Calculated properties

GGA-PBE predicts that InBAlN3 (Cm) has a B-site bond length averaged over the 4 nearest neighbours of 1.773 angstrom. GGA-PBE gives In2BAlN4 (Pm) a B-site bond length averaged over the 4 nearest neighbours of 1.769 angstrom.